Calculated properties

amorphous InGaZnO4 (a-InGaZnO4), O atom (bonded to 3 In and 1 Zn; 3.08 Å from the defect) at an O vacancy (charge 0; the missing O was bonded to 2 In and 2 Zn; nearest metals In at 1.4 Å, Zn at 1.8 Å, In at 2.4 Å, Zn at 2.8 Å and In at 3.8 Å) / DFT-r2SCAN (remark: not checked against measurements; a learned potential made the glass; with the core hole its sign may differ) / O 1s binding energy shift without final-state effects, relative to the O average in the defect-free film -0.12 eV / change in the atom's initial-state O 1s binding energy on introducing the defect 0.36 eV
α-cristobalite SiO2(101) with 4.9 single silanols per nm², reaction O-TaCl4* + BH3 → O-TaHCl3* + BH2Cl (ligand swap with a co-reactant; following O-H* + TaCl5 → O-TaCl4* + HCl; the grafted Ta is bonded to one O and one OH of the surface), 1.63 nm² cell / transition-state theory on RPBE//r2SCAN+rVV10 (remark: not checked against measurements; the products lie above the transition state; the saddle may be that of another motion) / log10(rate/s⁻¹) per free site from the gas at 1 Torr, 100 °C -0.7 / log10(rate/s⁻¹) per free site from the gas at 1 Torr, 200 °C 0.3 / log10(rate/s⁻¹) per free site from the gas at 1 Torr, 300 °C 1.0 / log10(rate/s⁻¹) per free site from the gas at 1 Torr, 400 °C 1.6 / log10 of the rate constant in s⁻¹ from the adsorbed state at 100 °C 5.5 / log10 of the rate constant in s⁻¹ from the adsorbed state at 200 °C 7.5